1. NaAgF$_4$ in I4/mcm, gap: G0W0, wavelength: 193, thickness: 500: r2SCAN with independent particles and G0W0's gap spread of the onset of absorption between polarisations 0.11 eV, absorption coefficient at 193 nm 10.25 per μm, limiting solar efficiency of a film 500 nm thick 0.0 %, electronic permittivity by independent particles 2.59, Abbe number 38.3
2. DyHS in P4/nmm: r2SCAN+rVV10 with independent particles and HSE06's gap spread of the onset of absorption between polarisations 0.16 eV, electronic permittivity by independent particles 7.12, limiting solar efficiency of a film 500 nm thick 8.8 %, absorption coefficient at 589 nm 1.20 per μm
3. Cs$_6$Cd$_6$Te$_{11}$ in P1, gap: HSE06, wavelength: 589, thickness: 500: r2SCAN+rVV10 with independent particles and HSE06's gap spread of the onset of absorption between polarisations 1.41 eV, absorption coefficient at 589 nm 1.94 per μm, limiting solar efficiency of a film 500 nm thick 22.0 %
4. ThSiO$_4$ in I4$_1$/a, gap: HSE06, wavelength: 589, thickness: 500: r2SCAN with independent particles and HSE06's gap spread of the onset of absorption between polarisations 0.03 eV, absorption coefficient at 589 nm 0.00 per μm, limiting solar efficiency of a film 500 nm thick 0.0 %, electronic permittivity by independent particles 3.53, Abbe number 60.6
5. Pt$_5$Hf$_4$SnS$_{20}$ in C2/m, gap: G0W0, wavelength: 1310, thickness: 500: r2SCAN+rVV10 with independent particles and G0W0's gap spread of the onset of absorption between polarisations 0.09 eV, absorption coefficient at 1310 nm 0.00 per μm, limiting solar efficiency of a film 500 nm thick 14.6 %, electronic permittivity by independent particles 8.98
6. zinc-blende Ge$_{0.5}$Si$_{0.5}$: r2SCAN with independent particles and G0W0's gap spread of the onset of absorption between polarisations 0.00 eV, electronic permittivity by independent particles 11.84, limiting solar efficiency of a film 500 nm thick 3.8 %, absorption coefficient at 589 nm 0.00 per μm
7. bixbyite Ti$_2$O$_3$: r2SCAN+U with independent particles and r2SCAN+U's gap spread of the onset of absorption between polarisations 0.00 eV, electronic permittivity by independent particles 6.21, absorption coefficient at 589 nm 8.65 per μm, limiting solar efficiency of a film 30 nm thick 4.3 %; vs experiment: Ti2O3 (R-3c): electronic permittivity = 31.2 (in the basal plane, IR reflectance oscillator fit)
8. CaNb$_2$O$_4$ in Pbcm: r2SCAN+rVV10 with independent particles and HSE06's gap spread of the onset of absorption between polarisations 0.36 eV, electronic permittivity by independent particles 7.50, limiting solar efficiency of a film 500 nm thick 13.1 %, absorption coefficient at 589 nm 0.00 per μm
9. GeTe in P63mc, gap: HSE06, wavelength: 589, thickness: 500: r2SCAN with independent particles and HSE06's gap spread of the onset of absorption between polarisations 0.68 eV, absorption coefficient at 589 nm 1.55 per μm, limiting solar efficiency of a film 500 nm thick 12.4 %, electronic permittivity by independent particles 8.29; vs experiment: GeTe (R3m): electronic permittivity = 36 (295 K)
10. GaSbHBr in P3m1: r2SCAN with independent particles and HSE06's gap spread of the onset of absorption between polarisations 2.42 eV, electronic permittivity by independent particles 6.52, limiting solar efficiency of a film 500 nm thick 32.4 %, absorption coefficient at 589 nm 11.49 per μm
11. SrAcGaTiO$_6$ in F-43m, gap: own, wavelength: 266, thickness: 500: r2SCAN with independent particles and PBE0's gap spread of the onset of absorption between polarisations 0.00 eV, absorption coefficient at 266 nm 0.00 per μm, limiting solar efficiency of a film 500 nm thick 0.0 %, electronic permittivity by independent particles 4.15, Abbe number 43.1
12. Ba$_2$CaZn$_2$As$_2$F$_4$ in I4/mmm, gap: G0W0, wavelength: 193, thickness: 500: r2SCAN with independent particles and G0W0's gap spread of the onset of absorption between polarisations 0.69 eV, absorption coefficient at 193 nm 143.34 per μm, limiting solar efficiency of a film 500 nm thick 2.4 %, electronic permittivity by independent particles 5.75